rhombohedral MgGaAlO₄ (R3m, rhombohedral), on the lattice of MgInAlO4 by DD-PBE0 → computed E_g 4.7 eV
LuPd (Pm-3m), on the lattice of ScPd by WC → computed E_g 0.0 eV
rhombohedral ordered ZnAl₀.₅Ga₁.₅O₄ (R3̄m, rhombohedral) by PBEsol → computed E_g 2.8 eV
trigonal ordered Ta₀.₅Nb₀.₅VC (P3m1, trigonal) by LDA → computed E_g 0.0 eV
tetragonal HfTiNbN₃ (I4mm, tetragonal) by PBEsol → computed E_g 0.0 eV
rhombohedral LiCa₂AgBr₆ (R3, rhombohedral) by PBEsol → computed E_g 3.2 eV
ZrMo2O8 (C2/c), -2.25% uniaxial strain along [001] by HSE06 → computed E_g 4.3 eV
YTaO4 (I-4m2), on the lattice of ScTaO4 by SCAN → computed E_g 3.1 eV [expt.: unstrained YTaO4 (phase not stated): optical gap = 5.0 eV (luminescence excitation spectrum)]
YBiO2I2 (P4mm), +3% biaxial strain in the (001) plane, other dimensions held by GW (G0W0 from r2SCAN) → computed E_g 3.0 eV
tetragonal ordered RbNaSe₀.₅Te₀.₅ (P4mm, tetragonal) by LDA → computed E_g 1.6 eV
monoclinic C₂Si₃ (Cm, monoclinic) by PBEsol → computed E_g 0.0 eV
MgCu2SiTe3Se (Cm) by SCAN → computed E_g 1.0 eV
orthorhombic Y₂Ir₂Cd (Immm, orthorhombic) by HSE06 → computed E_g 0.0 eV
orthorhombic indium phosphate (InPO₄) (Cmmm, orthorhombic), +3.6% shear strain between [010] and [100] by PBEsol → computed E_g 1.2 eV [expt.: unstrained InPO4 (orthorhombic, Cmcm): band gap = 4.5 eV]
Ba2GeO4 (I4/mmm) by HSE06 → computed E_g 4.2 eV
Hf3Mo2Pd (P4/mmm), on the lattice of Nb3Mo2Pd by r2SCAN → computed E_g 0.0 eV
Ag2CdGeS2TeSe (P1) by DD-RSH-CAM → computed E_g 1.3 eV
rhombohedral ordered Cs₁.₅Li₁.₅Bi (R3̄m, rhombohedral) by SCAN+rVV10 → computed E_g 1.0 eV
tetragonal Pb₄Zr₃O₁₀ (I4/mmm, tetragonal), on the lattice of Ba4Zr3O10 by r2SCAN+rVV10 → computed E_g 2.5 eV
rhombohedral Ti₂V₃Cu (R3̄m, rhombohedral) by HSE12 → computed E_g 0.0 eV
rhombohedral ordered In₀.₄Ga₀.₆P₀.₄Sb₀.₆ (R3m, rhombohedral), on the lattice of In2Ga3P2As3 by HSE06 → computed E_g 0.0 eV
tetragonal Rb₄OBrI (I4mm, tetragonal), on the lattice of K4OBrI by DD-RSH-CAM → computed E_g 3.9 eV
orthorhombic Mg₂CdSc₆Zn₃ (Cmmm, orthorhombic) by HISS+SOC → computed E_g 0.0 eV
cubic IrAgCuAl (F4̄3m, cubic) by HISS → computed E_g 0.0 eV